Calculated properties

At the SevenNet-0 (machine-learned potential) level, ordered Ta$_{0.25}$Nb$_{0.75}$Pd in I4/mmm shows a volume per atom of 16.6 Å^3/atom.
At the LDA (VWN) level, HfPd$_{2}$Al in I4/mmm shows a mean density of states in a window of roughly ±0.4 eV centred on E$_{F}$ of 0.545 states/eV per atom.